| Crystal | System | Functional | Remark | Result |
|---|---|---|---|---|
| bare W(110) | reaction MoOCl4 → MoOCl3* + Cl* at a full inhibitor layer of aniline (bound by aniline → C6H6N* + ½ H2; 2.0 per nm²), 1.48 nm² cell, gas at 10 Pa | transition-state theory on rev-vdW-DF2//r2SCAN+rVV10 | not checked against measurements; the product can fall back, so it assumes a further step that takes 1 s; with estimated vibrations | log10 of the site-normalized net reaction rate in s⁻¹ at 250 °C, with competing channels neglected -2.7; log10 of the site-normalized net reaction rate in s⁻¹ at 400 °C, with competing channels neglected -2.1; log10 of the site-normalized net reaction rate in s⁻¹ at 550 °C, with competing channels neglected -1.7 |
| amorphous HfO$_{2}$ with 6.7 OH/nm² | reaction O-H* + Hf(NMe2)4 → O-Hf(NMe2)3* + HNMe2 (Hf(NMe2)4 = tetrakis(dimethylamido)hafnium) at a full inhibitor layer of aniline (bound by aniline + OH* → C6H6N* + H2O; 4.2 per nm²), 1.19 nm² supercell, gas pressure 10 Pa | transition-state theory on rev-vdW-DF2//r2SCAN+rVV10 | not checked against measurements; a surface atom is drawn up, over an unknown barrier; an unconfirmed saddle; one patch of a glass that a learned potential made; with estimated vibrations | log10 of the site-normalized net reaction rate in s⁻¹ at 150 °C, with competing channels neglected -27.2; log10 of the site-normalized net reaction rate in s⁻¹ at 250 °C, with competing channels neglected -23.0; log10 of the site-normalized net reaction rate in s⁻¹ at 350 °C, with competing channels neglected -20.2 |
| methylated amorphous SiO2 (a model of SiOCH), with 2.8 Si-CH3 and 1.4 OH per nm² | reaction O-[C3H9Si]* + Si2Cl6 → O-Si(SiCl3)Cl2* + [C3H9Si]Cl at a full inhibitor layer of (dimethylamino)trimethylsilane (bound by SiMe3(NMe2) + H* → SiC3H9* + C2H7N; 0.7 per nm²), 1.45 nm² cell, gas at 10 Pa | transition-state theory on ωB97M-V//r2SCAN+rVV10 | not checked against measurements; an unconfirmed saddle; one patch of a glass that a learned potential made; the slab may have a lower form; with estimated vibrations | log10 of the site-normalized net reaction rate in s⁻¹ at 250 °C, with competing channels neglected -18.8; log10 of the site-normalized net reaction rate in s⁻¹ at 400 °C, with competing channels neglected -14.9; log10 of the site-normalized net reaction rate in s⁻¹ at 550 °C, with competing channels neglected -12.5 |
| amorphous TiO$_{2}$ with 4.1 OH/nm² | reaction BuPO3H2 → O2P(OH)Bu* + H* (by O-H scission; BuPO3H2 = butylphosphonic acid), 1.46 nm² supercell, gas pressure 10 Pa | transition-state theory on r2SCAN+rVV10 | this method missed its lab check on sticking probabilities; one patch of a glass that a learned potential made; the product can fall back, so it assumes a further step that takes 1 s | log10 of the site-normalized net reaction rate in s⁻¹ at 150 °C, with competing channels neglected 2.2; log10 of the site-normalized net reaction rate in s⁻¹ at 250 °C, with competing channels neglected 1.9; log10 of the site-normalized net reaction rate in s⁻¹ at 350 °C, with competing channels neglected 1.4; log10 of the site-normalized net reaction rate in s⁻¹ at 450 °C, with competing channels neglected -0.6 |
| TiN (100), bare | reaction Ru(EtCp)2 → C14H17Ru* + H* (by C-H scission, on the surface's metal atoms; Ru(EtCp)2 = bis(ethylcyclopentadienyl)ruthenium) at a full inhibitor layer of aniline (bound by aniline → C6H6N* + ½ H2; 4.5 per nm²), 1.78 nm² supercell, gas pressure 10 Pa | transition-state theory on r2SCAN+rVV10 | not checked against measurements; from a constrained structure, not a true saddle; the final products' energy is unknown; with estimated vibrations | log10 of the site-normalized net reaction rate in s⁻¹ at 150 °C, with competing channels neglected -28.5; log10 of the site-normalized net reaction rate in s⁻¹ at 250 °C, with competing channels neglected -23.3; log10 of the site-normalized net reaction rate in s⁻¹ at 350 °C, with competing channels neglected -19.6 |
| amorphous WO3 with 4.1 OH per nm² (a model of tungsten's native oxide) | reaction O-[C4H13NSi]* + MoO2Cl2 → O-MoOCl2(O[C4H13NSi])* at a full inhibitor layer of bis(dimethylamino)dimethylsilane (bound by SiMe2(NMe2)2 + 2 H* → SiC4H13N* + C2H7N; 2.0 per nm²), less one molecule per cell,, 1.46 nm² cell, gas at 10 Pa | transition-state theory on ωB97M-V//r2SCAN+rVV10 | not checked against measurements; one patch of a glass that a learned potential made; the product can fall back, so it assumes a further step that takes 1 s; with estimated vibrations | log10 of the site-normalized net reaction rate in s⁻¹ at 250 °C, with competing channels neglected -13.1; log10 of the site-normalized net reaction rate in s⁻¹ at 400 °C, with competing channels neglected -13.3; log10 of the site-normalized net reaction rate in s⁻¹ at 550 °C, with competing channels neglected -13.4 |
| clean Mo(110) surface | reaction MoCl5 → MoCl4* + Cl* at a full inhibitor layer of ethanol (bound by EtOH → C2H5O* + ½ H2; 5.9 per nm²), 1.54 nm² supercell, gas pressure 10 Pa | transition-state theory on rev-vdW-DF2//r2SCAN+rVV10 | not checked against measurements; an upper limit; its electronic state is in doubt; other bonds change too; the adsorbed precursor is ionized, so this holds only at about one per cell; the inhibitors move aside, over an unknown barrier; with estimated vibrations | log10 of the site-normalized net reaction rate in s⁻¹ at 250 °C, with competing channels neglected 4.1; log10 of the site-normalized net reaction rate in s⁻¹ at 400 °C, with competing channels neglected 4.1; log10 of the site-normalized net reaction rate in s⁻¹ at 550 °C, with competing channels neglected 4.0 |
| clean Cu(111) surface | reaction [C4H9S]* + Ru(dmbd)(CO)3 → [C4H9S]Ru(dmbd)(CO)2* + CO (Ru(dmbd)(CO)3 = tricarbonyl(2,3-dimethylbutadiene)ruthenium) at a full inhibitor layer of butanethiol (bound by BuSH → C4H9S* + ½ H2; 6.1 per nm²), less one molecule per cell,, 1.48 nm² supercell, gas pressure 10 Pa | transition-state theory on optB88-vdW//r2SCAN+rVV10 | not checked against measurements; a higher saddle may lie on the way; a spectator ligand has slipped on or left its metal; with estimated vibrations | log10 of the site-normalized net reaction rate in s⁻¹ at 150 °C, with competing channels neglected -38.8; log10 of the site-normalized net reaction rate in s⁻¹ at 250 °C, with competing channels neglected -32.0; log10 of the site-normalized net reaction rate in s⁻¹ at 350 °C, with competing channels neglected -27.4 |
| bare Ru(0001) | reaction Ru(dmbd)(CO)3 → C9H9O3Ru* + H* (by C-H scission; Ru(dmbd)(CO)3 = tricarbonyl(2,3-dimethylbutadiene)ruthenium) at a full inhibitor layer of acetylacetone (enol) (bound by Hacac → C5H7O2* + ½ H2; 2.5 per nm²), less one molecule per cell,, 1.57 nm² cell, gas at 10 Pa | transition-state theory on r2SCAN+rVV10 | not checked against measurements; assumes that the H is carried off; the inhibitors move aside, over an unknown barrier; with estimated vibrations | log10 of the site-normalized net reaction rate in s⁻¹ at 150 °C, with competing channels neglected 4.0; log10 of the site-normalized net reaction rate in s⁻¹ at 250 °C, with competing channels neglected 3.1; log10 of the site-normalized net reaction rate in s⁻¹ at 350 °C, with competing channels neglected 2.2 |
| OH-covered Cu$_{2}$O(100) (5.6 bridging OH per nm²), a model for native Cu oxide | reaction O-H* + HfCp2Me2 → O-Hf(C5H5)2Me* + CH4 (HfCp2Me2 = bis(cyclopentadienyl)dimethylhafnium), 1.43 nm² supercell, gas pressure 10 Pa | transition-state theory on optB88-vdW//r2SCAN+rVV10 | r2SCAN+rVV10 missed its lab check on sticking probabilities | log10 of the site-normalized net reaction rate in s⁻¹ at 150 °C, with competing channels neglected 3.3; log10 of the site-normalized net reaction rate in s⁻¹ at 250 °C, with competing channels neglected 2.2; log10 of the site-normalized net reaction rate in s⁻¹ at 350 °C, with competing channels neglected 1.5; log10 of the site-normalized net reaction rate in s⁻¹ at 450 °C, with competing channels neglected 1.0 |
| amorphous Al$_{2}$O$_{3}$ with 7.2 OH/nm² | reaction O-H* + SiMe2(NMe2)2 → O-SiMe2(NMe2)* + HNMe2 (SiMe2(NMe2)2 = bis(dimethylamino)dimethylsilane), 1.11 nm² supercell, gas pressure 10 Pa | transition-state theory on rev-vdW-DF2//r2SCAN+rVV10 | this method missed its lab check on sticking probabilities; a higher saddle may lie on the way; one patch of a glass that a learned potential made; the slab has a lower form | log10 of the site-normalized net reaction rate in s⁻¹ at 150 °C, with competing channels neglected -0.6; log10 of the site-normalized net reaction rate in s⁻¹ at 250 °C, with competing channels neglected -1.4; log10 of the site-normalized net reaction rate in s⁻¹ at 350 °C, with competing channels neglected -2.0; log10 of the site-normalized net reaction rate in s⁻¹ at 450 °C, with competing channels neglected -2.4 |
| amorphous Si$_{3}$N$_{4}$ film surface with NH$_{2}$ and NH site densities of 4.3 and 4.3 nm⁻², respectively | reaction [C4H11N]* + HfCl4 → [C4H11N]·HfCl4* at a full inhibitor layer of butylamine (bound by BuNH2 → C4H11N*; 1.7 per nm²), 1.16 nm² supercell, gas pressure 10 Pa | transition-state theory on HSE06-D3(BJ)//r2SCAN+rVV10 | not checked against measurements; an unconfirmed saddle; its edge-sharing tetrahedra may be unusually reactive; one patch of a glass that a learned potential made; the product can fall back, so it assumes a further step that takes 1 s; the reference layer relaxed to a lower form; the separated products may be too high; the slab has a lower form; with estimated vibrations | log10 of the site-normalized net reaction rate in s⁻¹ at 150 °C, with competing channels neglected -11.1; log10 of the site-normalized net reaction rate in s⁻¹ at 250 °C, with competing channels neglected -9.0; log10 of the site-normalized net reaction rate in s⁻¹ at 350 °C, with competing channels neglected -7.6 |